Relaxed structures from a DFT study of amorphous Ir65Ti35; melt-quenched

They can include metastable forms, forms that only their symmetry keeps from distorting, and reference structures, such as a clean host or a free molecule. Many lattices were held, and may come from another functional. Learned potentials proposed many of the starting structures, and made any amorphous part.

A cell of the glass (91 Ir and 49 Ti atoms), relaxed in PBEsol with its volume free:
140
Lattice="12.8257 0 0 0 12.8257 0 0 0 12.8257" pbc="T T T"
Ti 10.351 5.957 0.114
Ir 9.5 11.532 0.234
Ir 0.299 5.515 0.254
Ir 3.091 5.619 0.317
Ir 3.784 8.292 0.285
Ti 3.034 2.405 0.404
Ir 8.939 8.535 0.368
Ti 12.089 11.166 0.375
Ir 0.817 0.407 0.466
Ti 10.073 3.095 0.496
Ti 11.98 8.146 0.615
Ir 5 10.706 0.58
Ir 5.531 1.881 0.824
Ir 12.642 2.84 0.755
Ir 7.791 6.221 0.801
Ti 8.429 0.911 1.191
Ir 7.696 3.491 1.402
Ir 1.543 7.503 1.438
Ti 5.246 6.404 1.529
Ir 3.537 0.107 1.565
Ti 7.588 10.443 1.673
Ti 11.388 0.69 1.954
Ir 4.286 3.95 2.026
Ir 2.747 9.963 2.018
Ir 10.329 9.937 2.066
Ti 1.603 4.327 2.162
Ir 0.216 9.696 2.341
Ir 6.245 12.67 2.303
Ir 9.78 7.414 2.428
Ir 9.803 4.77 2.453
Ir 12.126 6.199 2.526
Ir 5.74 8.852 2.489
Ir 1.517 1.876 2.636
Ti 1.237 12.099 2.775
Ir 9.586 2.187 3.028
Ti 11.894 3.527 3.027
Ir 9.001 12.228 3.079
Ir 3.003 6.089 3.155
Ti 4.515 11.178 3.313
Ir 5.117 1.913 3.421
Ti 7.814 6.126 3.37
Ir 11.657 11.494 3.614
Ti 0.999 7.691 3.946
Ti 3.747 8.417 3.851
Ir 11.436 8.531 4.141
Ir 5.444 6.348 4.17
Ir 6.994 10.735 4.172
Ti 7.493 1.421 4.347
Ti 6.166 3.913 4.291
Ir 3.054 0.582 4.405
Ir 11.781 1.206 4.362
Ir 3.244 3.623 4.39
Ti 9.429 10.139 4.634
Ir 0.783 5.1 4.663
Ir 2.392 10.737 4.652
Ir 8.698 3.997 4.807
Ti 10.923 5.858 4.824
Ti 6.721 8.402 4.876
Ti 1.127 2.465 5.134
Ir 9.082 7.602 5.081
Ir 5.601 12.73 5.163
Ir 0.719 12.532 5.4
Ir 11.569 3.531 5.614
Ir 9.653 1.672 5.744
Ti 2.894 6.184 5.703
Ir 4.77 10.045 5.722
Ti 0.029 10.075 5.662
Ir 8.324 12.217 5.841
Ir 2.362 8.63 6.09
Ir 11.01 11.985 6.055
Ti 4.507 2.179 6.203
Ir 12.685 7.409 6.295
Ir 5.071 4.855 6.375
Ti 7.534 5.578 6.361
Ir 4.886 7.574 6.581
Ir 7.144 2.915 6.802
Ir 10.752 9.221 6.831
Ti 3.815 12.12 6.825
Ir 2.178 1.166 7.011
Ir 2.369 4.073 6.967
Ti 7.002 10.344 7.069
Ti 11.975 1.223 7.215
Ti 12.745 5.075 7.266
Ir 7.729 7.956 7.269
Ti 9.826 3.702 7.352
Ir 10.125 6.596 7.389
Ti 6.516 0.402 7.516
Ir 1.674 10.959 7.471
Ir 9.646 11.355 8.023
Ir 8.904 1.156 8.159
Ti 3.748 9.218 8.206
Ir 1.657 7.481 8.294
Ir 4.659 3.52 8.509
Ti 12.112 11.054 8.538
Ti 3.532 5.97 8.595
Ir 6.083 6.429 8.583
Ir 4.323 0.991 8.806
Ti 12.035 7.885 8.785
Ir 5.216 11.255 8.848
Ir 11.912 3.165 8.903
Ir 8.182 4.686 8.875
Ir 0.806 0.473 8.989
Ti 9.144 9.083 8.986
Ti 2.216 2.828 9.232
Ir 6.826 2.202 9.394
Ir 0.992 5.17 9.493
Ir 6.347 8.883 9.486
Ir 7.595 11.402 9.502
Ir 11.035 0.399 9.58
Ti 10.352 5.6 9.642
Ir 2.92 11.688 9.836
Ir 1.653 9.495 9.879
Ti 9.656 2.7 10.13
Ti 6.069 4.591 10.265
Ir 10.16 10.91 10.62
Ir 3.483 4.804 10.751
Ti 7.656 6.945 10.847
Ir 8.646 0.488 10.851
Ir 12.104 9.353 10.918
Ti 12.789 1.705 11.037
Ir 12.184 6.679 11.034
Ir 4.976 6.962 10.979
Ir 9.953 8.001 11.001
Ti 4.323 9.631 11.04
Ir 0.487 11.692 11.029
Ir 2.446 1.008 11.138
Ir 4.714 2.449 11.058
Ti 5.03 12.717 11.107
Ti 2.047 7.232 11.176
Ir 11.563 4.082 11.476
Ti 7.657 10.095 11.524
Ir 1.425 3.639 11.657
Ir 8.541 4.535 11.667
Ti 7.225 2.314 11.879
Ir 10.793 0.908 12.312
Ir 1.286 9.439 12.516
Ti 2.671 11.509 12.542
Ir 6.903 12.366 12.597
Ir 5.822 4.544 12.701
Ir 6.36 8.341 12.766

A cell of the glass (91 Ir and 49 Ti atoms), relaxed in PBEsol with its volume free:
140
Lattice="12.7959 0 0 0 12.7959 0 0 0 12.7959" pbc="T T T"
Ir 8.348 0.049 0.039
Ir 12.651 1.401 0.149
Ir 3.557 12.58 0.062
Ti 4.717 3.061 0.431
Ti 12.426 4.149 0.373
Ir 5.423 7.151 0.51
Ti 12.598 9.219 0.511
Ir 7.84 4.469 0.639
Ti 2.85 8.005 0.829
Ir 5.875 0.75 1.077
Ir 1.807 5.776 1.112
Ir 2.106 3.151 1.165
Ti 6.86 11.049 1.225
Ir 10.195 3.306 1.328
Ir 12.109 6.524 1.308
Ir 2.258 10.464 1.314
Ti 9.92 10.989 1.271
Ir 9.999 8.376 1.511
Ir 12.504 11.721 1.477
Ir 10.498 0.673 1.594
Ti 7.961 2.094 1.636
Ti 9.66 5.878 1.664
Ir 4.954 9.42 1.736
Ti 1.664 0.675 1.814
Ir 7.374 8.461 1.935
Ti 6.656 5.838 2.469
Ir 0.987 8.142 2.531
Ir 3.917 1.733 2.608
Ir 12.36 2.705 2.563
Ti 4.225 11.806 2.554
Ir 8.098 12.659 2.788
Ir 5.974 3.369 2.852
Ti 3.597 4.559 2.915
Ir 4.446 6.954 2.96
Ir 8.549 4.036 3.219
Ti 0.755 4.981 3.208
Ir 11.713 9.837 3.22
Ir 11.022 4.841 3.577
Ti 11.488 7.387 3.635
Ir 3.164 9.166 3.576
Ti 1.297 10.911 3.649
Ir 12.733 0.421 3.737
Ti 9.06 9.786 3.707
Ir 6.515 10.584 3.718
Ti 10.104 1.886 3.776
Ir 8.78 7.123 3.842
Ir 10.344 12.034 3.858
Ir 1.709 2.485 3.958
Ir 5.768 0.471 4.199
Ir 2.727 0.139 4.338
Ir 2.316 6.886 4.458
Ti 6.171 8.125 4.466
Ti 7.357 2.393 4.899
Ti 4.336 2.688 5.004
Ir 7.15 5.053 5.08
Ir 0.74 8.835 5.229
Ir 4.273 10.943 5.153
Ir 2.327 4.524 5.329
Ir 8.383 0.001 5.415
Ti 12.363 3.247 5.465
Ir 4.613 5.728 5.452
Ir 12.656 5.887 5.528
Ir 12.162 11.155 5.466
Ir 9.555 3.474 5.644
Ir 10.805 8.707 5.686
Ti 9.822 6.029 5.816
Ti 0.768 0.548 6.045
Ir 8.113 9.495 5.973
Ir 11.008 0.908 6.13
Ti 3.241 8.927 6.157
Ti 6.411 11.444 6.288
Ir 1.848 11.098 6.429
Ir 7.485 7.062 6.546
Ti 3.973 0.389 6.604
Ti 10.027 11.098 6.68
Ir 2.122 2.385 6.777
Ir 6.415 1.145 6.927
Ir 5.832 3.693 6.858
Ti 1.957 6.789 6.998
Ir 5.635 9.114 7.026
Ti 8.978 1.729 7.501
Ir 11.075 4.442 7.558
Ti 5.137 6.656 7.615
Ti 12.554 9.546 7.607
Ti 3.519 4.316 7.695
Ti 8.132 4.593 7.725
Ir 0.886 4.714 7.746
Ti 11.838 6.878 7.691
Ir 9.537 8.064 7.927
Ir 4.079 11.081 7.916
Ir 8.19 12.029 8.101
Ir 12.432 12.089 8.067
Ti 12.231 2.209 8.237
Ir 2.13 0.244 8.425
Ir 4.326 2.044 8.613
Ti 7.503 9.528 8.651
Ir 3.574 8.435 8.778
Ir 1.749 10.419 8.978
Ir 6.974 2.63 9.054
Ti 5.886 12.641 9.118
Ir 7.37 6.752 9.151
Ir 1.1 7.829 9.218
Ir 10.137 10.357 9.158
Ir 5.563 4.804 9.296
Ir 1.686 2.738 9.375
Ir 2.863 5.922 9.387
Ir 9.776 3.101 9.495
Ir 9.939 5.923 9.461
Ti 10.476 0.095 9.586
Ir 11.464 8.217 9.866
Ir 5.485 10.073 9.853
Ti 12.485 5.282 9.997
Ir 8.179 0.735 10.307
Ti 3.346 12.002 10.344
Ir 0.289 0.545 10.375
Ir 12.446 10.664 10.438
Ti 5.353 7.483 10.475
Ti 7.911 4.575 10.65
Ir 8.828 8.323 10.57
Ir 12.096 2.95 10.817
Ir 3.811 3.721 10.835
Ti 8.362 11.002 11.001
Ir 4.785 1.337 11.129
Ir 1.892 9.343 11.404
Ir 1.546 4.514 11.554
Ir 6.081 11.935 11.666
Ti 2.237 1.802 11.773
Ir 3.49 6.274 11.847
Ir 0.638 7.037 11.766
Ti 9.879 2.007 11.949
Ir 7.079 2.467 11.879
Ir 10.162 4.692 11.88
Ir 10.503 9.749 11.92
Ir 5.78 5.006 11.961
Ti 10.794 7.055 11.99
Ir 11.018 12.353 11.97
Ir 6.607 9.238 12.189
Ti 1.108 11.77 12.22
Ti 4.185 10.138 12.254
Ti 7.863 6.993 12.558

A cell of the glass (91 Ir and 49 Ti atoms), relaxed in PBEsol with its volume free:
140
Lattice="12.8181 0 0 0 12.8181 0 0 0 12.8181" pbc="T T T"
Ir 4.962 4.203 0.043
Ti 4.599 6.809 0.041
Ti 0.752 12.57 0.028
Ti 9.929 9.21 0.145
Ti 9.391 1.791 0.369
Ir 0.24 5.366 0.42
Ir 11.568 11.26 0.393
Ir 5.237 0.798 0.698
Ti 2.922 1.808 0.66
Ir 3.055 11.891 0.737
Ir 7.039 2.684 0.944
Ir 7.087 5.723 0.95
Ti 2.599 9.198 0.855
Ir 11.139 3.674 1.112
Ti 2.642 4.635 1.126
Ir 11.809 1.115 1.193
Ti 12.759 7.974 1.27
Ir 6.459 8.398 1.269
Ir 7.522 0.029 1.37
Ir 8.29 10.318 1.806
Ti 5.524 11.201 1.83
Ir 8.975 7.59 2.004
Ti 9.054 4.642 2.097
Ir 11.15 6.176 2.12
Ir 0.78 10.622 2.095
Ir 2.358 6.914 2.154
Ti 9.819 12.321 2.33
Ir 4.488 2.906 2.381
Ir 4.813 5.617 2.418
Ir 1.46 0.575 2.49
Ti 0.577 3.064 2.54
Ir 10.921 9.876 2.511
Ir 4.01 0.342 2.917
Ti 4.408 8.281 2.902
Ir 8.257 1.736 3.103
Ir 3.338 10.551 3.086
Ti 10.727 1.953 3.317
Ir 6.79 3.977 3.259
Ti 6.943 6.816 3.444
Ir 12.02 12.379 3.37
Ir 2.632 4.641 3.688
Ti 1.536 8.707 3.672
Ir 6.455 9.674 3.672
Ir 11.604 4.259 3.784
Ti 0.473 6.093 3.807
Ir 11.686 7.974 4.035
Ti 8.877 9.165 4.097
Ti 7.454 12.277 4.11
Ti 2.703 2.069 4.346
Ir 9.155 3.922 4.473
Ir 5.521 1.522 4.57
Ti 9.708 6.407 4.698
Ti 1.783 11.902 4.685
Ir 0.237 1.46 4.783
Ti 4.824 4.077 4.836
Ir 12.583 10.326 4.772
Ir 10.005 11.302 4.822
Ir 5.045 11.674 4.831
Ir 4.64 6.651 4.965
Ir 9.371 1.105 5.508
Ir 0.661 3.973 5.502
Ir 2.893 9.655 5.527
Ir 7.11 5.415 5.563
Ti 7.427 2.741 5.667
Ti 5.29 9.103 5.841
Ti 2.175 5.793 6.13
Ir 11.797 6.112 6.128
Ir 8.227 7.906 6.149
Ir 0.819 8.059 6.122
Ir 7.568 10.536 6.132
Ti 11.052 2.853 6.16
Ti 10.982 9.024 6.311
Ti 11.851 12.545 6.287
Ir 2.891 3.005 6.632
Ir 6.951 0.388 6.663
Ti 4.271 0.589 6.65
Ir 1.842 0.343 6.831
Ir 9.279 4.471 6.999
Ir 0.849 10.667 7.11
Ir 5.503 2.737 7.219
Ir 4.49 5.089 7.162
Ir 6.025 7.115 7.261
Ir 3.406 7.629 7.283
Ir 9.337 12.112 7.348
Ir 0.299 2.215 7.421
Ir 5.279 11.151 7.486
Ti 9.759 6.705 7.861
Ti 12.81 4.849 8.045
Ir 9.188 9.436 8.112
Ti 8.555 1.894 8.195
Ti 6.997 4.844 8.206
Ti 3.012 9.924 8.243
Ir 11.937 7.981 8.389
Ti 6.614 9.178 8.398
Ir 11.431 10.903 8.4
Ir 11.126 0.811 8.578
Ir 10.974 3.351 8.724
Ir 2.459 4.826 8.711
Ti 3.102 2.116 9.008
Ti 1.522 7.301 9.038
Ir 3.421 12.38 8.969
Ti 7.182 11.932 9.121
Ir 5.845 1.166 9.203
Ti 0.698 12.54 9.166
Ti 4.643 6.619 9.458
Ir 7.82 7.179 9.497
Ir 4.97 4.071 9.595
Ir 0.741 9.761 9.646
Ir 8.863 4.528 9.72
Ir 0.782 2.879 9.928
Ir 11.142 5.808 9.919
Ir 5.005 10.389 10.015
Ir 9.494 12.214 10.013
Ir 10.121 8.132 10.439
Ir 8.117 9.736 10.509
Ir 9.537 1.987 10.616
Ir 0.759 5.419 10.621
Ir 3.186 8.521 10.615
Ti 7.003 2.934 10.816
Ti 11.209 10.383 10.783
Ir 5.865 8.148 11.046
Ir 2.111 0.828 11.091
Ir 12.086 1.021 11.124
Ir 6.71 5.489 11.123
Ti 2.482 10.958 11.053
Ti 2.832 4.114 11.241
Ir 4.502 2.156 11.317
Ti 4.788 12.476 11.319
Ti 11.452 3.642 11.379
Ir 7.226 0.506 11.536
Ir 12.417 7.57 11.474
Ir 8.169 7.559 12.156
Ir 8.843 4.141 12.318
Ir 2.152 6.87 12.31
Ir 0.614 9.772 12.328
Ti 7 10.672 12.357
Ti 10.379 6.184 12.471
Ir 9.232 11.856 12.52
Ir 4.65 9.864 12.602
Ir 0.762 2.707 12.686
